Relaxed structures from a DFT study of Al substituting for Si at the coincidence interface of tetragonal MoSi2(110) with two sheets of graphene

They can include metastable forms and reference structures, such as a clean host or a free molecule. Learned potentials proposed many of the starting structures, and made any amorphous part.

A periodic cell (AlMo27Si53), relaxed in r2SCAN+rVV10:
81
Lattice="9.5909 0 0 0 9.5909 0 4.7955 4.7955 11.7096" pbc="T T T"
Mo 3.196 3.199 0
Mo 6.391 3.199 0
Mo 3.196 6.394 0
Mo 6.391 6.395 0
Si 1.594 1.598 1.282
Si 4.794 1.593 1.292
Si 7.993 1.598 1.282
Si 1.59 4.797 1.292
Si 4.794 4.797 1.288
Si 7.997 4.797 1.292
Si 1.594 7.996 1.282
Si 4.793 8.001 1.292
Si 7.993 7.996 1.282
Si 3.197 3.2 2.616
Si 6.391 3.2 2.616
Si 9.589 3.177 2.621
Si 3.197 6.394 2.616
Si 6.391 6.394 2.616
Si 9.59 6.416 2.621
Si 3.174 9.592 2.621
Si 6.414 9.592 2.621
Al 9.589 9.592 2.595
Mo 1.621 1.624 3.928
Mo 4.794 1.598 3.903
Mo 7.967 1.624 3.928
Mo 4.794 4.797 3.904
Mo 7.992 4.797 3.903
Mo 11.186 4.797 3.903
Mo 1.62 7.97 3.928
Mo 4.794 7.996 3.903
Mo 7.967 7.97 3.928
Si 3.194 3.196 5.191
Si 6.394 3.197 5.191
Si 9.589 3.2 5.195
Si 3.193 6.397 5.191
Si 6.394 6.398 5.191
Si 9.589 6.394 5.195
Si 3.196 9.593 5.195
Si 6.391 9.592 5.195
Si 9.589 9.593 5.168
Si 4.794 4.797 6.519
Si 7.99 4.797 6.52
Si 11.189 4.796 6.52
Si 4.794 7.993 6.52
Si 7.992 7.994 6.519
Si 11.187 7.994 6.519
Si 4.794 11.191 6.52
Si 7.992 11.19 6.519
Si 11.187 11.19 6.519
Mo 6.392 3.199 7.807
Mo 9.589 3.199 7.811
Mo 12.787 3.198 7.807
Mo 6.392 6.395 7.807
Mo 9.59 6.394 7.811
Mo 12.787 6.395 7.807
Mo 6.392 9.592 7.811
Mo 9.589 9.592 7.803
Mo 12.787 9.592 7.811
Si 4.794 4.797 9.09
Si 7.991 4.797 9.094
Si 11.187 4.797 9.094
Si 4.793 7.994 9.094
Si 7.99 7.994 9.093
Si 11.188 7.994 9.093
Si 4.794 11.191 9.094
Si 7.99 11.191 9.093
Si 11.188 11.191 9.093
Si 6.393 6.396 10.419
Si 9.59 6.395 10.423
Si 12.786 6.396 10.419
Si 6.392 9.592 10.423
Si 9.59 9.592 10.421
Si 12.787 9.592 10.423
Si 6.393 12.789 10.419
Si 9.589 12.789 10.423
Si 12.786 12.789 10.419
Mo 4.794 4.797 11.673
Mo 7.995 4.797 11.705
Mo 11.183 4.797 11.705
Mo 4.794 7.998 11.705
Mo 4.794 11.186 11.705

A periodic cell (AlC52Mo24Si47), relaxed in r2SCAN+rVV10 with the first 38 atoms held:
124
Lattice="9.0194 0 0 4.4882 7.8234 0 0.1431 -0.2157 21.3268" pbc="T T T"
C 0.229 -0.022 15.705
C 7.858 0.377 15.692
C 2.656 0.578 15.69
C 1.267 0.98 15.689
C 5.082 1.182 15.696
C 3.694 1.58 15.695
C 7.508 1.781 15.691
C 6.119 2.185 15.692
C 9.935 2.381 15.688
C 8.547 2.784 15.687
C 3.344 2.985 15.715
C 10.973 3.387 15.701
C 5.771 3.59 15.687
C 4.384 3.991 15.701
C 8.198 4.189 15.678
C 6.811 4.592 15.677
C 10.623 4.79 15.678
C 9.237 5.19 15.684
C 4.03 5.392 15.701
C 11.661 5.792 15.689
C 6.461 5.994 15.694
C 5.07 6.396 15.718
C 8.884 6.595 15.711
C 7.495 6.999 15.694
C 11.312 7.197 15.695
C 9.923 7.601 15.713
Si 2.821 0.325 19.046
Si 11.767 5.507 19.044
Si 7.336 0.313 19.058
Si 5.017 1.593 19.059
Si 9.534 1.587 19.059
Mo 2.789 2.919 19.106
Mo 7.305 2.905 19.115
Si 5.071 4.234 19.056
Si 9.578 4.234 19.067
Si 7.263 5.503 19.064
Mo 5.035 6.819 19.105
Mo 9.533 6.828 19.109
Si 2.661 0.522 2.232
Si 7.169 0.521 2.232
Si 4.898 1.818 2.232
Si 9.408 1.818 2.231
Mo 2.647 3.127 2.225
Mo 7.156 3.127 2.228
Si 4.906 4.435 2.231
Si 9.415 4.435 2.233
Si 7.144 5.731 2.232
Si 11.651 5.731 2.233
Mo 4.891 7.037 2.228
Mo 9.4 7.039 2.225
Mo 3.779 1.169 4.485
Mo 8.29 1.17 4.481
Si 1.528 2.478 4.483
Si 6.04 2.477 4.486
Si 3.766 3.773 4.481
Si 8.28 3.775 4.493
Mo 6.027 5.083 4.489
Mo 10.534 5.081 4.485
Si 3.773 6.391 4.487
Si 8.284 6.39 4.493
Si 6.012 7.688 4.493
Si 10.517 7.683 4.5
Mo 2.646 3.123 6.707
Mo 7.162 3.124 6.728
Mo 4.891 7.042 6.731
Mo 9.419 7.045 6.722
Si 2.682 0.519 6.792
Si 7.178 0.525 6.768
Si 4.891 1.816 6.764
Si 9.403 1.815 6.755
Si 4.912 4.439 6.75
Si 9.423 4.451 6.794
Si 7.131 5.722 6.789
Si 11.648 5.722 6.769
Mo 8.289 1.172 8.932
Si 3.75 3.766 8.922
Mo 5.964 5.055 8.947
Mo 3.785 1.231 8.956
Si 1.532 2.476 8.96
Si 6.07 2.473 8.96
Si 8.244 3.768 9.01
Mo 10.588 5.038 8.963
Si 12.797 6.419 8.981
Si 5.992 7.664 8.998
Si 10.489 7.658 8.996
Al 8.279 6.38 9.095
C 8.754 1.225 12.348
C 10.48 4.635 12.34
C 5.275 4.835 12.348
C 3.898 0.021 12.366
C 2.509 0.425 12.373
C 6.326 0.621 12.369
C 4.938 1.024 12.367
C 7.363 1.626 12.359
C 2.161 1.83 12.374
C 9.793 2.23 12.361
C 4.588 2.429 12.375
C 3.201 2.831 12.378
C 7.014 3.03 12.378
C 5.628 3.43 12.372
C 9.439 3.632 12.358
C 8.052 4.031 12.374
C 2.852 4.234 12.362
C 3.886 5.238 12.366
C 7.702 5.437 12.366
C 6.313 5.841 12.353
C 10.128 6.04 12.352
C 8.738 6.44 12.366
C 12.555 6.641 12.372
C 11.166 7.043 12.37
C 5.961 7.245 12.372
C 4.573 7.643 12.369
Mo 3.92 0.958 21.311
Mo 8.433 0.953 21.313
Si 1.679 2.269 21.276
Si 6.19 2.267 21.278
Si 3.9 3.556 21.276
Si 8.41 3.554 21.279
Mo 6.166 4.867 21.314
Mo 10.677 4.867 21.312
Si 3.923 6.179 21.275
Si 8.432 6.182 21.279
Si 6.144 7.466 21.274
Si 10.652 7.466 21.276

A periodic cell (AlC52Mo24Si47), relaxed in r2SCAN+rVV10 with the first 38 atoms held:
124
Lattice="9.0194 0 0 4.4882 7.8234 0 0.1431 -0.2157 21.3268" pbc="T T T"
C 0.229 -0.022 15.705
C 7.858 0.377 15.692
C 2.656 0.578 15.69
C 1.267 0.98 15.689
C 5.082 1.182 15.696
C 3.694 1.58 15.695
C 7.508 1.781 15.691
C 6.119 2.185 15.692
C 9.935 2.381 15.688
C 8.547 2.784 15.687
C 3.344 2.985 15.715
C 10.973 3.387 15.701
C 5.771 3.59 15.687
C 4.384 3.991 15.701
C 8.198 4.189 15.678
C 6.811 4.592 15.677
C 10.623 4.79 15.678
C 9.237 5.19 15.684
C 4.03 5.392 15.701
C 11.661 5.792 15.689
C 6.461 5.994 15.694
C 5.07 6.396 15.718
C 8.884 6.595 15.711
C 7.495 6.999 15.694
C 11.312 7.197 15.695
C 9.923 7.601 15.713
Si 2.821 0.325 19.046
Si 11.767 5.507 19.044
Si 7.336 0.313 19.058
Si 5.017 1.593 19.059
Si 9.534 1.587 19.059
Mo 2.789 2.919 19.106
Mo 7.305 2.905 19.115
Si 5.071 4.234 19.056
Si 9.578 4.234 19.067
Si 7.263 5.503 19.064
Mo 5.035 6.819 19.105
Mo 9.533 6.828 19.109
Si 2.659 0.522 2.231
Si 7.172 0.522 2.233
Si 4.896 1.818 2.23
Si 9.408 1.817 2.232
Mo 2.647 3.126 2.227
Mo 7.156 3.126 2.226
Si 4.905 4.435 2.233
Si 9.415 4.434 2.231
Si 7.142 5.73 2.233
Si 11.653 5.731 2.233
Mo 4.891 7.038 2.226
Mo 9.4 7.039 2.227
Mo 3.777 1.167 4.488
Mo 8.29 1.171 4.485
Si 1.525 2.476 4.492
Si 6.038 2.478 4.481
Si 3.764 3.774 4.486
Si 8.276 3.773 4.484
Mo 6.025 5.081 4.486
Mo 10.534 5.081 4.482
Si 3.776 6.391 4.5
Si 8.28 6.387 4.494
Si 6.009 7.684 4.493
Si 10.52 7.683 4.487
Mo 2.643 3.125 6.728
Mo 7.16 3.127 6.709
Mo 4.874 7.028 6.723
Mo 9.402 7.03 6.729
Si 2.674 0.526 6.79
Si 7.178 0.528 6.767
Si 4.892 1.812 6.75
Si 9.402 1.8 6.792
Si 4.913 4.435 6.766
Si 9.421 4.436 6.758
Si 7.123 5.73 6.792
Si 11.647 5.725 6.769
Mo 3.841 1.191 8.945
Si 6.056 2.486 8.921
Mo 10.539 5.079 8.933
Mo 8.238 1.213 8.96
Si 1.559 2.483 8.999
Si 3.736 3.778 8.964
Si 8.271 3.777 8.971
Mo 6.018 5.016 8.96
Si 3.808 6.415 9.008
Si 8.303 6.402 8.998
Si 10.52 7.652 8.966
Al 6.015 7.685 9.097
C 8.858 1.302 12.349
C 10.583 4.712 12.348
C 5.379 4.911 12.344
C 6.417 5.916 12.345
C 0.188 -0.103 12.367
C 4.003 0.098 12.368
C 2.614 0.502 12.37
C 6.43 0.698 12.369
C 5.041 1.1 12.369
C 7.466 1.703 12.355
C 2.265 1.907 12.38
C 9.897 2.307 12.367
C 4.692 2.505 12.377
C 3.305 2.909 12.383
C 7.118 3.107 12.375
C 5.731 3.506 12.368
C 9.543 3.709 12.362
C 8.155 4.109 12.372
C 2.955 4.311 12.368
C 3.989 5.315 12.367
C 7.807 5.514 12.366
C 10.231 6.118 12.36
C 8.841 6.517 12.371
C 12.657 6.717 12.374
C 11.269 7.12 12.374
C 6.064 7.322 12.362
Mo 3.92 0.957 21.311
Mo 8.432 0.953 21.313
Si 1.679 2.268 21.276
Si 6.189 2.267 21.277
Si 3.9 3.555 21.276
Si 8.41 3.554 21.279
Mo 6.166 4.866 21.314
Mo 10.677 4.868 21.313
Si 3.923 6.179 21.274
Si 8.431 6.181 21.278
Si 6.144 7.465 21.276
Si 10.652 7.465 21.277

A periodic cell (AlC52Mo24Si47), relaxed in r2SCAN+rVV10 with the first 38 atoms held:
124
Lattice="9.0194 0 0 4.4882 7.8234 0 0.1431 -0.2157 21.3268" pbc="T T T"
C 0.229 -0.022 15.705
C 7.858 0.377 15.692
C 2.656 0.578 15.69
C 1.267 0.98 15.689
C 5.082 1.182 15.696
C 3.694 1.58 15.695
C 7.508 1.781 15.691
C 6.119 2.185 15.692
C 9.935 2.381 15.688
C 8.547 2.784 15.687
C 3.344 2.985 15.715
C 10.973 3.387 15.701
C 5.771 3.59 15.687
C 4.384 3.991 15.701
C 8.198 4.189 15.678
C 6.811 4.592 15.677
C 10.623 4.79 15.678
C 9.237 5.19 15.684
C 4.03 5.392 15.701
C 11.661 5.792 15.689
C 6.461 5.994 15.694
C 5.07 6.396 15.718
C 8.884 6.595 15.711
C 7.495 6.999 15.694
C 11.312 7.197 15.695
C 9.923 7.601 15.713
Si 2.821 0.325 19.046
Si 11.767 5.507 19.044
Si 7.336 0.313 19.058
Si 5.017 1.593 19.059
Si 9.534 1.587 19.059
Mo 2.789 2.919 19.106
Mo 7.305 2.905 19.115
Si 5.071 4.234 19.056
Si 9.578 4.234 19.067
Si 7.263 5.503 19.064
Mo 5.035 6.819 19.105
Mo 9.533 6.828 19.109
Si 2.658 0.522 2.231
Si 7.17 0.522 2.231
Si 4.897 1.819 2.229
Si 9.407 1.817 2.232
Mo 2.646 3.127 2.226
Mo 7.156 3.126 2.224
Si 4.904 4.435 2.232
Si 9.416 4.435 2.23
Si 7.141 5.731 2.233
Si 11.653 5.731 2.231
Mo 4.89 7.038 2.225
Mo 9.4 7.038 2.226
Mo 3.779 1.17 4.48
Mo 8.287 1.17 4.483
Si 1.529 2.477 4.485
Si 6.037 2.477 4.482
Si 3.768 3.775 4.491
Si 8.275 3.774 4.481
Mo 6.023 5.081 4.484
Mo 10.536 5.083 4.487
Si 3.772 6.39 4.491
Si 8.282 6.391 4.486
Si 6.005 7.684 4.499
Si 10.522 7.687 4.492
Mo 2.65 3.123 6.726
Mo 7.154 3.125 6.708
Mo 4.906 7.048 6.72
Mo 9.402 7.04 6.726
Si 2.667 0.524 6.766
Si 7.19 0.52 6.79
Si 4.891 1.813 6.752
Si 9.4 1.817 6.765
Si 9.421 4.437 6.753
Si 4.911 4.452 6.787
Si 7.136 5.722 6.764
Si 11.641 5.723 6.79
Mo 3.78 1.158 8.925
Si 6.038 2.478 8.949
Si 8.256 3.77 8.94
Mo 10.485 5.047 8.946
Mo 8.287 1.242 8.958
Si 1.558 2.472 8.968
Si 3.735 3.769 8.99
Mo 6.07 5.047 8.954
Si 8.293 6.405 8.964
Si 5.967 7.66 8.994
Si 10.508 7.659 8.995
Al 12.785 6.391 9.107
C 0.228 -0.067 12.373
C 4.041 0.134 12.377
C 2.651 0.538 12.375
C 6.467 0.735 12.38
C 5.079 1.138 12.381
C 8.897 1.339 12.351
C 7.505 1.74 12.364
C 2.303 1.943 12.38
C 9.935 2.343 12.366
C 4.73 2.542 12.389
C 3.343 2.945 12.39
C 7.157 3.144 12.385
C 5.77 3.543 12.38
C 9.581 3.745 12.364
C 8.193 4.146 12.379
C 2.992 4.347 12.376
C 10.621 4.749 12.354
C 5.418 4.948 12.357
C 4.027 5.351 12.376
C 7.845 5.551 12.377
C 6.456 5.954 12.362
C 10.268 6.155 12.371
C 8.879 6.554 12.383
C 12.696 6.754 12.38
C 11.306 7.157 12.384
C 6.103 7.358 12.376
Mo 3.92 0.958 21.311
Mo 8.432 0.954 21.312
Si 1.679 2.269 21.276
Si 6.189 2.267 21.277
Si 3.9 3.556 21.276
Si 8.41 3.554 21.279
Mo 6.166 4.867 21.313
Mo 10.677 4.868 21.312
Si 3.923 6.18 21.275
Si 8.431 6.182 21.278
Si 6.144 7.466 21.274
Si 10.652 7.466 21.276

A periodic cell (AlC52Mo24Si47), relaxed in r2SCAN+rVV10 with the first 38 atoms held:
124
Lattice="9.0194 0 0 4.4882 7.8234 0 0.1431 -0.2157 21.3268" pbc="T T T"
C 0.229 -0.022 15.705
C 7.858 0.377 15.692
C 2.656 0.578 15.69
C 1.267 0.98 15.689
C 5.082 1.182 15.696
C 3.694 1.58 15.695
C 7.508 1.781 15.691
C 6.119 2.185 15.692
C 9.935 2.381 15.688
C 8.547 2.784 15.687
C 3.344 2.985 15.715
C 10.973 3.387 15.701
C 5.771 3.59 15.687
C 4.384 3.991 15.701
C 8.198 4.189 15.678
C 6.811 4.592 15.677
C 10.623 4.79 15.678
C 9.237 5.19 15.684
C 4.03 5.392 15.701
C 11.661 5.792 15.689
C 6.461 5.994 15.694
C 5.07 6.396 15.718
C 8.884 6.595 15.711
C 7.495 6.999 15.694
C 11.312 7.197 15.695
C 9.923 7.601 15.713
Si 2.821 0.325 19.046
Si 11.767 5.507 19.044
Si 7.336 0.313 19.058
Si 5.017 1.593 19.059
Si 9.534 1.587 19.059
Mo 2.789 2.919 19.106
Mo 7.305 2.905 19.115
Si 5.071 4.234 19.056
Si 9.578 4.234 19.067
Si 7.263 5.503 19.064
Mo 5.035 6.819 19.105
Mo 9.533 6.828 19.109
Si 2.66 0.523 2.23
Si 7.171 0.523 2.232
Si 4.899 1.82 2.231
Si 9.408 1.818 2.232
Mo 2.646 3.127 2.226
Mo 7.157 3.126 2.226
Si 4.906 4.434 2.233
Si 9.413 4.434 2.232
Si 7.142 5.729 2.233
Si 11.651 5.73 2.23
Mo 4.891 7.037 2.224
Mo 9.4 7.038 2.226
Mo 3.78 1.169 4.48
Mo 8.29 1.17 4.483
Si 1.526 2.475 4.491
Si 6.041 2.479 4.499
Si 3.765 3.772 4.486
Si 8.275 3.773 4.492
Mo 6.024 5.082 4.484
Mo 10.531 5.08 4.487
Si 3.773 6.39 4.481
Si 8.279 6.388 4.493
Si 6.01 7.686 4.483
Si 10.518 7.686 4.486
Mo 2.647 3.121 6.726
Mo 7.14 3.116 6.72
Mo 4.893 7.039 6.709
Mo 9.398 7.037 6.728
Si 2.668 0.524 6.754
Si 7.18 0.523 6.764
Si 4.892 1.813 6.766
Si 9.39 1.821 6.789
Si 4.909 4.441 6.765
Si 9.427 4.44 6.79
Si 7.134 5.711 6.791
Si 11.646 5.725 6.753
Mo 3.786 1.163 8.926
Mo 10.589 5.109 8.948
Si 12.805 6.405 8.94
Mo 8.297 1.112 8.955
Si 6.079 2.5 8.988
Si 10.564 2.503 8.998
Si 3.755 3.745 8.963
Mo 5.961 5.118 8.958
Si 8.312 6.384 8.998
Si 6.009 7.683 8.956
Si 10.499 7.689 8.965
Al 8.278 3.781 9.106
C 10.635 4.756 12.349
C 5.43 4.956 12.348
C 0.24 -0.06 12.371
C 4.054 0.142 12.372
C 2.665 0.545 12.372
C 6.481 0.742 12.38
C 5.093 1.145 12.379
C 8.91 1.345 12.357
C 7.519 1.746 12.371
C 2.317 1.951 12.379
C 9.949 2.35 12.371
C 4.744 2.549 12.386
C 3.356 2.952 12.386
C 7.17 3.151 12.387
C 5.782 3.55 12.378
C 9.596 3.752 12.366
C 8.207 4.153 12.379
C 3.006 4.355 12.368
C 4.041 5.359 12.368
C 7.858 5.559 12.374
C 6.469 5.962 12.353
C 10.283 6.162 12.364
C 8.893 6.561 12.378
C 12.709 6.761 12.376
C 11.321 7.163 12.38
C 6.116 7.366 12.369
Mo 3.921 0.958 21.311
Mo 8.433 0.953 21.312
Si 1.679 2.269 21.276
Si 6.189 2.267 21.277
Si 3.9 3.555 21.276
Si 8.409 3.553 21.28
Mo 6.166 4.867 21.314
Mo 10.676 4.867 21.312
Si 3.923 6.179 21.274
Si 8.431 6.181 21.278
Si 6.144 7.465 21.274
Si 10.652 7.466 21.276

A periodic cell (AlC52Mo24Si47), relaxed in r2SCAN+rVV10 with the first 38 atoms held:
124
Lattice="9.0194 0 0 4.4882 7.8234 0 0.1431 -0.2157 21.3268" pbc="T T T"
C 0.229 -0.022 15.705
C 7.858 0.377 15.692
C 2.656 0.578 15.69
C 1.267 0.98 15.689
C 5.082 1.182 15.696
C 3.694 1.58 15.695
C 7.508 1.781 15.691
C 6.119 2.185 15.692
C 9.935 2.381 15.688
C 8.547 2.784 15.687
C 3.344 2.985 15.715
C 10.973 3.387 15.701
C 5.771 3.59 15.687
C 4.384 3.991 15.701
C 8.198 4.189 15.678
C 6.811 4.592 15.677
C 10.623 4.79 15.678
C 9.237 5.19 15.684
C 4.03 5.392 15.701
C 11.661 5.792 15.689
C 6.461 5.994 15.694
C 5.07 6.396 15.718
C 8.884 6.595 15.711
C 7.495 6.999 15.694
C 11.312 7.197 15.695
C 9.923 7.601 15.713
Si 2.821 0.325 19.046
Si 11.767 5.507 19.044
Si 7.336 0.313 19.058
Si 5.017 1.593 19.059
Si 9.534 1.587 19.059
Mo 2.789 2.919 19.106
Mo 7.305 2.905 19.115
Si 5.071 4.234 19.056
Si 9.578 4.234 19.067
Si 7.263 5.503 19.064
Mo 5.035 6.819 19.105
Mo 9.533 6.828 19.109
Si 2.659 0.527 2.232
Si 7.169 0.525 2.23
Si 4.896 1.822 2.231
Si 9.408 1.822 2.231
Mo 2.645 3.13 2.225
Mo 7.155 3.13 2.227
Si 4.902 4.436 2.231
Si 9.415 4.437 2.233
Si 7.14 5.732 2.231
Si 11.651 5.733 2.232
Mo 4.89 7.04 2.227
Mo 9.399 7.042 2.224
Mo 3.779 1.174 4.484
Mo 8.287 1.175 4.481
Si 1.53 2.484 4.498
Si 6.034 2.48 4.492
Si 3.763 3.778 4.491
Si 8.274 3.776 4.486
Mo 6.019 5.084 4.488
Mo 10.533 5.087 4.484
Si 3.767 6.393 4.492
Si 8.281 6.394 4.481
Si 6.006 7.691 4.486
Si 10.518 7.69 4.482
Mo 2.628 3.121 6.72
Mo 7.155 3.127 6.729
Si 7.133 5.73 6.75
Mo 4.884 7.046 6.728
Mo 9.402 7.043 6.707
Si 2.669 0.527 6.765
Si 7.176 0.532 6.754
Si 4.877 1.824 6.79
Si 9.401 1.821 6.767
Si 4.914 4.447 6.786
Si 9.419 4.446 6.768
Si 11.643 5.717 6.793
Mo 8.293 1.185 8.93
Mo 6.069 5.121 8.945
Si 8.296 6.394 8.925
Mo 3.785 1.101 8.957
Si 1.564 2.509 8.997
Si 6.055 2.507 8.991
Si 8.262 3.758 8.98
Mo 10.48 5.125 8.962
Si 3.798 6.405 9.009
Si 5.978 7.697 8.965
Si 10.523 7.69 8.955
Al 3.767 3.784 9.085
C 10.628 4.671 12.345
C 4.048 0.056 12.365
C 2.658 0.46 12.368
C 6.476 0.656 12.375
C 5.088 1.059 12.376
C 8.904 1.261 12.351
C 7.513 1.662 12.365
C 2.31 1.866 12.378
C 9.943 2.266 12.366
C 4.739 2.464 12.393
C 3.351 2.867 12.391
C 7.164 3.066 12.389
C 5.777 3.465 12.39
C 9.589 3.667 12.363
C 8.201 4.068 12.377
C 3.001 4.27 12.374
C 5.425 4.87 12.362
C 4.036 5.274 12.38
C 7.852 5.473 12.368
C 6.463 5.876 12.354
C 10.276 6.076 12.353
C 8.886 6.475 12.368
C 12.704 6.676 12.378
C 11.315 7.078 12.373
C 6.109 7.281 12.368
C 4.723 7.679 12.371
Mo 3.92 0.959 21.311
Mo 8.432 0.955 21.313
Si 1.679 2.27 21.276
Si 6.189 2.269 21.277
Si 3.899 3.557 21.276
Si 8.409 3.555 21.28
Mo 6.165 4.868 21.314
Mo 10.676 4.869 21.312
Si 3.922 6.181 21.274
Si 8.431 6.183 21.278
Si 6.143 7.467 21.275
Si 10.652 7.467 21.275

A periodic cell (AlC52Mo24Si47), relaxed in r2SCAN+rVV10 with the first 38 atoms held:
124
Lattice="9.0194 0 0 4.4882 7.8234 0 0.1431 -0.2157 21.3268" pbc="T T T"
C 0.229 -0.022 15.705
C 7.858 0.377 15.692
C 2.656 0.578 15.69
C 1.267 0.98 15.689
C 5.082 1.182 15.696
C 3.694 1.58 15.695
C 7.508 1.781 15.691
C 6.119 2.185 15.692
C 9.935 2.381 15.688
C 8.547 2.784 15.687
C 3.344 2.985 15.715
C 10.973 3.387 15.701
C 5.771 3.59 15.687
C 4.384 3.991 15.701
C 8.198 4.189 15.678
C 6.811 4.592 15.677
C 10.623 4.79 15.678
C 9.237 5.19 15.684
C 4.03 5.392 15.701
C 11.661 5.792 15.689
C 6.461 5.994 15.694
C 5.07 6.396 15.718
C 8.884 6.595 15.711
C 7.495 6.999 15.694
C 11.312 7.197 15.695
C 9.923 7.601 15.713
Si 2.821 0.325 19.046
Si 11.767 5.507 19.044
Si 7.336 0.313 19.058
Si 5.017 1.593 19.059
Si 9.534 1.587 19.059
Mo 2.789 2.919 19.106
Mo 7.305 2.905 19.115
Si 5.071 4.234 19.056
Si 9.578 4.234 19.067
Si 7.263 5.503 19.064
Mo 5.035 6.819 19.105
Mo 9.533 6.828 19.109
Si 2.659 0.524 2.232
Si 7.17 0.525 2.232
Si 4.898 1.821 2.234
Si 9.409 1.822 2.236
Mo 2.645 3.13 2.224
Mo 7.158 3.129 2.224
Si 4.905 4.435 2.233
Si 9.415 4.436 2.236
Si 7.144 5.732 2.237
Si 11.651 5.731 2.234
Mo 4.891 7.039 2.229
Mo 9.401 7.038 2.224
Mo 3.798 1.182 4.458
Mo 8.286 1.175 4.486
Si 1.538 2.469 4.505
Si 6.037 2.48 4.491
Si 3.766 3.778 4.488
Si 8.277 3.777 4.488
Mo 6.024 5.08 4.487
Mo 10.53 5.082 4.483
Si 3.769 6.391 4.492
Si 8.278 6.406 4.506
Si 6.004 7.685 4.496
Si 10.521 7.687 4.489
Mo 7.153 3.126 6.737
Mo 2.651 3.164 6.736
Mo 4.862 7.026 6.744
Mo 9.435 7.023 6.738
Al 2.654 0.519 6.769
Si 7.175 0.531 6.772
Si 4.867 1.801 6.78
Si 9.393 1.81 6.77
Si 4.911 4.438 6.771
Si 9.422 4.44 6.776
Si 7.123 5.724 6.77
Si 11.641 5.725 6.776
Mo 3.819 1.182 9.015
Mo 8.286 1.186 8.958
Si 1.568 2.475 8.967
Si 6.06 2.494 8.977
Si 3.743 3.781 8.979
Si 8.253 3.772 9
Mo 6.016 5.081 8.955
Mo 10.528 5.076 8.965
Si 8.293 6.419 8.964
Si 12.806 6.407 9.005
Si 5.983 7.675 8.99
Si 10.52 7.662 8.983
C 8.863 1.266 12.336
C 7.471 1.667 12.349
C 9.548 3.673 12.349
C 10.588 4.677 12.333
C 5.384 4.876 12.339
C 6.422 5.882 12.339
C 10.235 6.083 12.345
C 4.007 0.062 12.357
C 2.618 0.466 12.36
C 6.434 0.662 12.363
C 5.046 1.065 12.363
C 2.27 1.872 12.367
C 9.902 2.272 12.352
C 4.697 2.47 12.374
C 3.31 2.873 12.376
C 7.123 3.072 12.371
C 5.736 3.471 12.367
C 8.16 4.073 12.363
C 2.96 4.276 12.359
C 3.994 5.28 12.36
C 7.811 5.479 12.357
C 8.845 6.481 12.361
C 12.663 6.682 12.364
C 11.274 7.085 12.364
C 6.069 7.287 12.357
C 4.682 7.685 12.358
Mo 3.92 0.958 21.309
Mo 8.433 0.954 21.312
Si 1.679 2.269 21.278
Si 6.189 2.268 21.279
Si 3.9 3.556 21.278
Si 8.41 3.555 21.282
Mo 6.166 4.868 21.313
Mo 10.676 4.869 21.31
Si 3.922 6.18 21.276
Si 8.431 6.182 21.28
Si 6.144 7.466 21.276
Si 10.652 7.467 21.279
